PBEsol run on Cd3Se2Te in P3m1, #156, ε_biax = +3% in the (0001) plane, all other strains zero finished: lowest zone-centre optic mode frequency (negative when imaginary) = 20.62 cm^-1
HLE17 run on Al2AsBi in I-42d, #122, cell parameters taken from Ga2AsBi finished: calculated Eg = 0.81 eV
r2SCAN run on La2ScSi2 in Immm, #71 finished: E_f = -0.72 eV atom⁻¹
HSE06 run on AsC2Hf4Si in P-6m2, #187 finished: calculated Eg = 0.00 eV
TM run on Mo4CoP in I422 (remark: doubtful: it includes the strain energy of another functional's geometry) finished: E_f = -0.29 eV atom⁻¹
r2SCAN+D3(BJ) run on Hf3S3Se2Te in P3m1, #156, (0001)-plane biaxial strain: +1.5% finished: volume = 25.2 Å^3/atom
PBEsol run on GaNZr2 in P63/mmc, #194 finished: bulk modulus B0 = 158 GPa
LDA run on Nb2Se5 in C2/c, #15 (remark: doubtful: it includes the strain energy of another functional's geometry) finished: E_f = -0.49 eV atom⁻¹
r2SCAN run on La2Zn2PSbO2 in P4mm, +1.5% uniaxial strain along [100] finished: c-axis lattice parameter = 9.237 Å, ρ = 6.185 g cm⁻³, avg. NN distance rNN = 2.467 Å, shortest La–X distance (X in the first shell) = 2.376 Å, maximum distance from La to its first-shell neighbors = 2.409 Å, mean transverse strain ε_trans = -0.381 %
PET-OMat-S (machine-learned potential) run on Cl6RbRe in R-3, #148 finished: elastic stiffness coefficient c44 = 3.60 GPa, isotropic Poisson ratio (VRH) = 0.363, longitudinal sound speed in the polycrystalline material = 1.723 km/s, transverse acoustic velocity vT in polycrystalline form = 0.800 km/s, elastic Debye temperature θD = 86.10 K
SCAN run on InN3ScY in Imm2, #44, (001)-plane biaxial strain: -1% finished: calculated Eg = 1.56 eV
PBEsol run on Ba2CdH6 in Fm-3m (remark: without LO-TO splitting) finished: highest optical phonon frequency at Γ = 1189 cm^-1
LDA run on monoclinic N3Na finished: calculated Eg = 3.82 eV
r2SCAN run on PtSi2 in Pnnm, #58 finished: E_f = -0.42 eV atom⁻¹
PBEsol run on ordered Ag2GeS2Te0.5Se0.5 in Cm, #8 (remark: doubtful) finished: directionally averaged hole effective mass (harmonic mean) = 0.157 m_e
HSE06+D3(BJ) run on Sb2Se2Te in R3m, #160, +2.4% uniaxial strain parallel to [1-100] finished: calculated Eg = 0.31 eV
AM05 run on HfMn3P2 in I4mm, #107, cell parameters taken from HfTi3P2 finished: N(E) within ~0.2 eV of EF = 0.578 states/eV per atom, spin polarisation of the electronic states near the Fermi level = 2.06 %, maximum site-projected spin moment = 3.333 μ_B
SCAN run on Se6Sn2Te in P-31m, #162 finished: directionally averaged hole effective mass (harmonic mean) = 1.074 m_e
r2SCAN run on Li2O in Pnma, #62, -1% uniaxial strain parallel to [010] finished: lattice parameter along the a axis = 5.059 Å, b = 3.059 Å, c-axis lattice parameter = 5.823 Å, ρ = 2.202 g cm⁻³, avg. NN distance rNN = 1.936 Å, shortest O–X distance (X in the first shell) = 1.928 Å; vs lab value: unstrained Li2O (Fm-3m): density 2013 kg/m³ (298 K)
HSE06 run on Ag3La2Sc in P4/mmm, #123 finished: volume = 25.3 Å^3/atom
r2SCAN run on KSSeY in R3m, #160 finished: volume = 27.4 Å^3/atom
PET-OMat-S+D3(BJ) (machine-learned potential) run on CsSbSr in P4/nmm, #129 finished: lowest zone-centre optic mode frequency (negative when imaginary) = 37.06 cm^-1, average κL at 300 K = 1.082 W/mK, lattice thermal conductivity perpendicular to the c axis at 300 K = 1.246 W/mK, κL along the c axis at 300 K = 0.754 W/mK, orientation-averaged phonon thermal conductivity at 300 K for isotopically pure material = 1.084 W/mK
HSE06 run on CdLiRbS2 in I-4m2, #119 finished: E_f = -1.14 eV atom⁻¹
RPA@r2SCAN run on CrHf2Pd in Fm-3m, #225 (remark: doubtful: it includes the strain energy of another functional's geometry) finished: E_f = -0.20 eV atom⁻¹